Simulation summary

Q: What does RPA@r2SCAN give for C2Ge2Si3Ta (space group P-4m2)?
A: The formation energy per atom is 0.17 eV per atom.

Q: What does MACE-MPA-0 (machine-learned potential) give for AlGa2N3 (space group Cm)?
A: The formation energy per atom is -0.84 eV per atom.

Task: estimate the LDA result for Co2Cu (space group P-3m1) (remark: doubtful: it includes the strain energy of another functional's geometry).
Answer: formation energy per atom 0.08 eV per atom

Q: What does LDA give for BNi4Si (space group P4/mmm)?
A: The formation energy per atom is -0.35 eV per atom.

Q: What does LDA give for MoW2Se3Te3 (space group P3m1)?
A: The formation energy per atom is -0.11 eV per atom.

Task: estimate the r²SCAN result for HInOSe (space group P21/m).
Answer: formation energy per atom -1.08 eV per atom

Task: estimate the r²SCAN result for FeMn (space group P-6m2) (P-6m2 ordering, 56% unlike pairs).
Answer: formation energy per atom 0.63 eV per atom

Task: estimate the optPBE-vdW result for InGa2Se3 (space group C2/m).
Answer: formation energy per atom -0.53 eV per atom

Task: estimate the HSE result for MoO6Sr2Ti (space group Fm-3m).
Answer: formation energy per atom -2.79 eV per atom

Task: estimate the LDA result for Ge5Se5SnTe (space group P2/m) (remark: doubtful: it includes the strain energy of another functional's geometry).
Answer: formation energy per atom -0.26 eV per atom

Q: What does LDA give for ordered BeGeP1.5As0.5 (space group C2)?
A: The formation energy per atom is -0.26 eV per atom.

Q: What does HSE give for ordered In0.25Al0.75P0.25As0.75 (space group P3m1) (remark: doubtful: it includes the strain energy of another functional's geometry)?
A: The formation energy per atom is -0.55 eV per atom.

Task: estimate the TPSS result for Cu5NbRuW (space group Pmm2) (remark: doubtful: it includes the strain energy of another functional's geometry).
Answer: formation energy per atom 0.31 eV per atom

Q: What does r²SCAN give for SnGe10C3 (space group Imm2)?
A: The formation energy per atom is 0.66 eV per atom.

Task: estimate the r2SCAN+rVV10 result for CdPb3Te4 (space group R-3m).
Answer: formation energy per atom -0.47 eV per atom

Task: estimate the HSE06+D3(BJ) result for AsCl2F (space group Cm) (remark: doubtful: it relaxed to a cell whose proportions differ from the given one's by over 8%).
Answer: formation energy per atom -1.23 eV per atom